First-principles data

Formula	Case	Method	Bader partial charge on indium in the outermost atomic layer [e]	Bader charge of In in the second atomic layer [e]	Bader charge of In in the third atomic layer [e]	Indium Bader charge, fourth atomic layer [e]	Bader atomic charge of In in layer 6 [e]
clean (110) surface of GaAs strained in-plane by +3.0%	neutral In atom on Ga's site, 1.44 nm² cell	r2SCAN+rVV10	0.75	0.80	0.80	0.82	0.82